Simulation summary

r²SCAN+rVV10 predicts that acetylacetone (enol) adsorbed on α-cristobalite SiO2(101) with 4.9 Si-H per nm² (not dissociated, surface concentration 0.61E14 cm-2) (remark: at best metastable, as a reacted form is lower in r2SCAN+rVV10) has a shortest nonbonded distance from adsorbate O to surface Si of 3.30 Å.